RPBE run on SiH3Cl adsorbed on bare W(110), coverage 0.88 per nm², intact (remark: at best metastable, as a reacted form is lower in r2SCAN+rVV10) finished: shortest Si(adsorbate)-W(surface) bond length = 2.52 Å